Calculations on the removal of one surface atom as SiCl(g) on Si(110):H, one H on each top Si atom, after substituting Cl for 0.8 H per nm² (1.25 nm² supercell) with rev-vdW-DF2//r2SCAN+rVV10 (remark: not checked against measurements; an upper bound) yield a lowest removal energy found among the sites, with any ligands supplied by the surface of 5.22 eV.